Calculated properties

tantalum (Fd-3m, no. 227)
functional: r2SCAN
density of states within about 0.2 eV of the Fermi level: 1.050 states/eV per atom
shear modulus (Hill average): 59.30 GPa
Young's modulus (Hill average): 162.1 GPa
elastic constant C11: 291.8 GPa
elastic constant C12: 158.9 GPa
elastic constant C44: 54.96 GPa
experiment: Ta (bcc, Im-3m): shear modulus = 68.6 GPa; Ta (phase not stated): Young's modulus = 189 GPa (93 K)

copper monosulfide (C2/m, no. 12)
functional: r2SCAN
density of states within about 0.2 eV of the Fermi level: 0.343 states/eV per atom
mean Fermi velocity: 4.850 10⁵ m/s

copper zinc oxide CuZnO2 (P3m1, no. 156), uniaxially strained by -1% along [1-100]
functional: PBEsol
density of states within about 0.2 eV of the Fermi level: 0.660 states/eV per atom
mean Fermi velocity: 2.207 10⁵ m/s
energy relative to the unstrained cell: 0.428 meV/atom

C3 Ge2 Pb1 Si4 (Imm2, no. 44)
functional: rev-vdW-DF2
density of states within about 0.2 eV of the Fermi level: 0.183 states/eV per atom

Ag7Ni2 intermetallic (I4/mmm, no. 139)
functional: r2SCAN
remark: doubtful
density of states within about 0.2 eV of the Fermi level: 0.529 states/eV per atom

Nb5WCo4 intermetallic (P4/mmm, no. 123), uniaxially strained by +1.5% along [001]
functional: HISS
density of states within about 0.2 eV of the Fermi level: 0.593 states/eV per atom

Y4O3 (I4/mmm)
functional: OFR2
density of states within about 0.2 eV of the Fermi level: 0.625 states/eV per atom

zinc nitride (R-3c, no. 167)
functional: WC
density of states within about 0.2 eV of the Fermi level: 0.052 states/eV per atom

BaMgAgGa intermetallic (R3m, no. 160), uniaxially strained by +3.6% along [0001]
functional: PBEsol
density of states within about 0.2 eV of the Fermi level: 0.643 states/eV per atom
mean Fermi velocity: 3.692 10⁵ m/s
uniaxial stress, positive in tension: 1.613 GPa

delta-AuSn, uniaxially strained by +1.5% along [0001]
functional: LAK
density of states within about 0.2 eV of the Fermi level: 0.341 states/eV per atom
mean Fermi velocity: 11.80 10⁵ m/s
uniaxial stress, positive in tension: 0.967 GPa

PdNiSn4 intermetallic (P4/mmm, no. 123), uniaxially strained by +2.25% along [001]
functional: PBEsol
density of states within about 0.2 eV of the Fermi level: 0.411 states/eV per atom
energy relative to the unstrained cell: 3.080 meV/atom
uniaxial stress, positive in tension: 2.165 GPa

Sb1 Sc5 Te4 (Immm, no. 71)
functional: r2SCAN+D3(BJ)
density of states within about 0.2 eV of the Fermi level: 0.649 states/eV per atom